DFT results

Q: What does DFT-HSE06 give for a (11-20) film of InGaNAs (about 8 Å thick (on the ordered crystal's own axes), with Sb for the outermost As)?
A: The theoretical E_gap is 0.99 eV.

Task: estimate the PBE0@PBE result for AlGa2As3 [#44].
Answer: theoretical E_gap 1.98 eV